Computed values

Calculations on ordered Cd₀.₅Zn₀.₅Te(101̄2) surface [P3m1] (terminated by a half-occupied layer of Te, with Cd beneath, from the bulk band edges) with HSE06 yield an ionisation energy of 5.86 eV. With HSE06, we obtain for RuAsTe(0 1 0) surface [P2₁/c] (As-terminated, with Te beneath, from the bulk band edges) an ionisation energy of 5.59 eV. With HSE06, we obtain for the (100) surface of GaAlSb2 [P-4m2] (ending in GaSb over AlSb, from the bulk band edges) an ionisation energy of 5.02 eV. Calculations on the (110) surface of RbCrI3 [C2/c] (ending in RbI over Rb, from the bulk band edges) with HSE06 yield an ionisation energy of 5.24 eV. With HSE06, we obtain for CuZn₂GaTe₄(1 1 0) surface [I4̄2m] (Zn₂Te₂-terminated, with CuGaTe₂ beneath, from the bulk band edges) an ionisation energy of 5.39 eV. With HSE06, we obtain for Ba₅P₄(0 0 1) surface [Cmce] (terminated by 2 Ba, with P beneath, from the bulk band edges) an ionisation energy of 2.10 eV. With r2SCAN+rVV10, we obtain for C₁₆H₁₄CaN₂O₄(1 1 1̄) surface [C2/c] (terminated by O (out of COH₂), with H, a half-occupied layer of H, CH₂ (out of COH₂) and C₃OH beneath, from the bulk band edges) an ionisation energy of 5.93 eV. With HSE06, we obtain for cubic Mg₂Ge(1 1 0) surface (terminated by a half-occupied layer of Mg₂Ge, with Mg₂Ge beneath, from the bulk band edges) an ionisation energy of 3.87 eV. With HSE06, we obtain for cubic GeTe(3 1 1) surface (terminated by a half-occupied layer of Ge, with Te beneath, from the bulk band edges) an ionisation energy of 4.54 eV. Calculations on LaGeS₃(0 1 0) surface [P2₁/c] (terminated by a half-occupied layer of S, with a half-occupied layer of S, La, Ge, S, S, Ge, La and 2 S beneath, from the bulk band edges) with HSE06 yield an ionisation energy of 6.52 eV. Calculations on the (112) surface of Nb3O5 [Cc] (ending in 5 O over 6 Nb, from the bulk band edges) with r2SCAN yield an ionisation energy of 4.24 eV. Calculations on wurtz-stannite AgCd₂GaSe₄(1 0 0) surface (Se-terminated, with 2 Cd beneath, from the bulk band edges) with HSE06 yield an ionisation energy of 6.15 eV.